Crystal & Symmetry & Functional & Result \\
\hline
Ba$_2$YTaO$_6$ & I4/m, No. 87 & DFT-r2SCAN & enthalpy of formation -3.5 eV atom⁻¹ \\
LiFeGe & F-43m & DFT-r2SCAN & maximum local magnetic moment 3.19 μ_B; magnetisation μ$_{0M}$ 0.00 T; modulus of the electron spin polarization P(E$_F$) 0.00 %; FM stabilisation energy against the most favourable competing order -245 meV per magnetic atom \\